IBr3 [P-1] (at 1 GPa) was studied in HSE06+D3, where its distance from I to its farthest first-shell neighbor equals 2.887 Å and its relative volume variation equals -12.20 %.
Within HSE06+D3, iodine(V) fluoride [Cmc2_1] (at p = 1 GPa) is found to have a distance from I to its farthest first-shell neighbor of 1.918 Å and a relative volume variation of -7.798 %.
Within rVV10, C30H15IN9 [P1] (at p = 2 GPa) is found to have a distance from I to its farthest first-shell neighbor of 2.102 Å and a relative volume variation of -10.67 %.
B2Br3I3 [Pm] (at 2 GPa) was studied in HSE06+D3, where its distance from I to its farthest first-shell neighbor equals 2.103 Å and its relative volume variation equals -22.58 %.
Within r2SCAN+rVV10, Cr2Se2ClI [Pmm2] (+1% biaxial strain in the (001) plane) is found to have a distance from I to its farthest first-shell neighbor of 2.692 Å and an ε⊥ (normal to the (001) plane) of -1.053 %.
Within DFT-HSE06, C4H7I2NTe2 [Cc] (under uniaxial strain of +2.4% in the [001] direction) is found to have a distance from I to its farthest first-shell neighbor of 3.641 Å and an average Poisson strain of -0.168 %.
CoI3 [C2/m] (under uniaxial strain of -1.6% in the [010] direction) was studied in r2SCAN+rVV10, where its distance from I to its farthest first-shell neighbor equals 2.593 Å and its average Poisson strain equals 0.288 %.
NbTaI6Br2 [C2] (under uniaxial strain of -0.75% in the [010] direction) was studied in HSE06+D3, where its distance from I to its farthest first-shell neighbor equals 2.907 Å and its average Poisson strain equals 0.206 %.
Within DFT-HSE06, C4H7BrINTe2 [Cc] (at p = 6 GPa) is found to have a distance from I to its farthest first-shell neighbor of 3.097 Å and a relative volume variation of -30.16 %.
C8H20Cu2I2N4S4 [P-1] (at p = 2 GPa) was studied in r2SCAN+D3(BJ), where its distance from I to its farthest first-shell neighbor equals 2.631 Å and its relative volume variation equals -10.25 %.
Within r2SCAN+D3(BJ), C4H5IN2O [P-1] is found to have a distance from I to its farthest first-shell neighbor of 2.058 Å.
scandium oxyiodide [C2/m] (-2% isotropic strain within the (100) plane) was studied in HSE06+D3, where its distance from I to its farthest first-shell neighbor equals 4.370 Å and its ε⊥ (normal to the (100) plane) equals 1.038 %.
ErSeI [Pmmn] (+1% biaxial strain in the (001) plane) was studied in rVV10 (remark: not the ground state), where its distance from I to its farthest first-shell neighbor equals 3.058 Å and its ε⊥ (normal to the (001) plane) equals -1.316 %.
POI3 [Pmn2_1] (under uniaxial strain of +1.5% in the [001] direction) was studied in HSE06+D3, where its distance from I to its farthest first-shell neighbor equals 2.903 Å and its average Poisson strain equals -0.225 %.
Hg2Cs2Br2I3Cl [Pm] (uniaxial ε_[001] = +1.6%, ε⊥ = 0) was studied in DFT-r2SCAN (remark: doubtful: the cell may not be fully relaxed), where its distance from I to its farthest first-shell neighbor equals 2.781 Å.
Within r2SCAN+D3(BJ), I2Br [C2] (under uniaxial strain of +1% in the [100] direction) is found to have a distance from I to its farthest first-shell neighbor of 2.883 Å.
Within r2SCAN+D3(BJ), BiSeI [P21/m] (-1% biaxial strain in the (100) plane) is found to have a distance from I to its farthest first-shell neighbor of 3.294 Å and an ε⊥ (normal to the (100) plane) of 1.382 %.
AgNaI6 [P-1] (-0.75% isotropic strain within the (001) plane) was studied in DFT-HSE06, where its distance from I to its farthest first-shell neighbor equals 2.717 Å and its ε⊥ (normal to the (001) plane) equals 0.925 %.
Within DFT-HSE06, PbSbSe2I [C2/m] (at p = 6 GPa) is found to have a distance from I to its farthest first-shell neighbor of 3.100 Å and a relative volume variation of -14.31 %.
Within r2SCAN+rVV10, SrGe2I6 [C2/m] (+2% isotropic strain within the (001) plane) is found to have a distance from I to its farthest first-shell neighbor of 3.285 Å and an ε⊥ (normal to the (001) plane) of -1.834 %.